Q: What does DFT-r2SCAN give for Sr7NbSi2N9 [P21/m]?
A: The nearest neighbours (Si–N) is 1.73 Å, the nearest neighbours (Nb–N) is 1.90 Å and the nearest neighbours (Sr–N) is 2.48 Å.

Q: What does DFT-r2SCAN give for Al1 Ca1 Nb1 O5 [C2/c, monoclinic]?
A: The nearest neighbours (Al–O) is 1.75 Å, the nearest neighbours (Nb–O) is 1.96 Å and the nearest neighbours (Ca–O) is 2.31 Å.

Task: estimate the DFT-r2SCAN result for Ge2 Mo1 Ti2 [P4/mbm, tetragonal].
Answer: nearest neighbours (Ge–Ge) 2.49 Å, nearest neighbours (Ti–Ge) 2.55 Å and nearest neighbours (Mo–Ge) 2.59 Å

Q: What does r2SCAN+U give for Mg(VO)2(PO4)2 [P21/c]?
A: The nearest neighbours (P–O) is 1.52 Å, the nearest neighbours (V–O) is 1.65 Å and the nearest neighbours (Mg–O) is 2.05 Å.

Q: What does DFT-r2SCAN give for Y2NiGe6 [Amm2]?
A: The nearest neighbours (Ni–Ge) is 2.29 Å, the nearest neighbours (Ge–Ge) is 2.47 Å and the nearest neighbours (Y–Ge) is 2.99 Å.

Task: estimate the DFT-r2SCAN result for Cr4 Mo3 [I4/mmm, tetragonal].
Answer: nearest neighbours (Mo–Cr) 2.62 Å and nearest neighbours (Cr–Cr) 2.63 Å

Q: What does DFT-r2SCAN give for Al1 Ni1 Tb1 [P-62m, hexagonal]?
A: The nearest neighbours (Ni–Al) is 2.54 Å and the nearest neighbours (Tb–Ni) is 2.86 Å.

Task: estimate the DFT-r2SCAN result for Co2 Ga1 Ir1 [F-43m, cubic].
Answer: nearest neighbours (Co–Co) 2.54 Å, nearest neighbours (Co–Ga) 2.54 Å and nearest neighbours (Co–Ir) 2.54 Å